First-principles data

InGaZnO4 (space group P2/m, monoclinic), osmium replacing gallium, Ga and Zn ordered in rows, charge +3, spin 1, about Cs symmetry, nucleus: Os with 5 O at 1.76 to 2.06 Å, part of the defect and with the most spin by DD-PBE0 on HSE06 geometries (remark: transition-metal guests' couplings missed their lab check; much of the isotropic part may be the PAW potential's error; the PAW potential made test molecules' isotropic parts too large; the orbital term is left out, and may be large; the isotropic part lacks core polarization) → isotropic hyperfine interaction constant for the osmium-189 nucleus -327 MHz